Si dangling bond back-bonded to three O atoms near the SiO2/Si(110) interface, 4.3 Å into the amorphous SiO2 from interface 2, total charge 0, reaction: Si• + H2O → Si-OH + H | DFT-r2SCAN (remark: one path at one site in one model; an end point may not be fully relaxed; more than one step, with one saddle converged; r2SCAN's zero-point terms may not suit the hybrids; not checked against measurements) | apparent activation energy relative to the separated neutral dangling bond and gas-phase H2O: 0.01 eV